When Ba1 F6 Ni2 (space group Fm-3m) (double counting: following, kelvin: 600) is calculated with PBEsol+DMFT at 600 K, paramagnetic, the energy gap from paramagnetic DMFT is 6.9 eV, the largest PM-state long-lived site magnetic moment along one axis calculated with DMFT is 1.9 μB and the maximum root-mean-square z component of the instantaneous local moment in DMFT is 1.95 μB.